Calculated properties

[RPBE] AlN [P63mc], ordered alloy with Sn on 1 of 8 Al sites, wurtzite structure, neutral Al7SnN8 cell of symmetry P3m1, in shear on (10-10) along [-12-10], other stresses relaxed: true shear stress (at 21% shear strain) = 15.3 GPa, true shear stress (at 24.5% shear strain) = 15.9 GPa, true shear stress (at 26.2% shear strain) = 15.9 GPa, true shear stress (at 28% shear strain) = 15.3 GPa
[r2SCAN meta-GGA] GaN [P63mc], WZ structure, constant hydrostatic P = 8 GPa, (0001)[1-100] shear loading, other σij relaxed, stress and strain referenced to the unsheared crystal at P: true shear stress (at 1.4% shear strain) = 1.35 GPa, true shear stress (at 3.5% shear strain) = 3.36 GPa, true shear stress (at 7% shear strain) = 6.65 GPa, true shear stress (at 10.5% shear strain) = 9.71 GPa, true shear stress (at 14% shear strain) = 12.5 GPa, true shear stress (at 17.5% shear strain) = 15.0 GPa
[RPBE] GaAs [F-43m], under (111)[11-2] shear, all other stress components relaxed: true shear stress (at 42% shear strain) = 5.05 GPa
[RPBE] Si [Fd-3m], ordered Ga-for-Si substitution (1 per 16 Si sites), neutral Si15Ga supercell, space group F-43m, (111)[11-2] shear, all other stress components relaxed: true shear stress (at 21% shear strain) = 6.57 GPa, true shear stress (at 24.5% shear strain) = 6.85 GPa, true shear stress (at 28% shear strain) = 7.02 GPa, true shear stress (at 31.5% shear strain) = 7.03 GPa, true shear stress (at 35% shear strain) = 6.84 GPa